First-principles data

PET-MAD-S 1.6+D3(BJ) (machine-learned potential) run on CaH2 (P4/nmm), at 16 GPa finished: enthalpy relative to the P42/mnm structure = -357.3 meV/atom